Computed values

We ran LDA on Cu4Ni5Rh (P4/mmm) and found that its net spin moment is 0.13 μB/atom.
We ran HSE06 on Co4In3Mn (R-3m) (+1.5% biaxial strain in the (0001) plane) and found that its net spin moment is 1.26 μB/atom.
We ran r2SCAN on Al6Cr6Mn (Immm) (remark: doubtful) and found that its net spin moment is 0.34 μB/atom.
When O (P42/mnm) (at 4.5 GPa) is calculated with r2SCAN+D3(BJ), the net spin moment is 1.00 μB/atom.